Simulation summary

When the initial uptake of bis(ethylcyclopentadienyl)ruthenium after the inhibitor benzotriazole (100 Pa; a full layer wherever it stays) on Ru(0001) (bare) against a-Si$_{3}$N$_{4}$ terminated by NH$_{2}$ at 4.3 per nm² and NH at 4.3 per nm² (precursor supplied at 10 Pa) is calculated with transition-state theory on rev-vdW-DF2//r2SCAN+rVV10 (no better than guessing on published processes) (remark: this method missed its lab check on sticking probabilities; first steps on ideal surfaces, not a film's selectivity; one patch of a glass that a learned potential made; the slab has a lower form; this approach missed its lab check on selectivity; uptake on Ru(0001) may be too high; uptake on Si3N4 may be too low), the log10 of the ratio of the uptake rate on Ru(0001) to that on Si$_{3}$N$_{4}$ at 150 °C is 75.1, the log10 of the ratio of the uptake rate on Ru(0001) to that on Si$_{3}$N$_{4}$ at 250 °C is 61.6 and the log10 of the ratio of the uptake rate on Ru(0001) to that on Si$_{3}$N$_{4}$ at 350 °C is 51.9.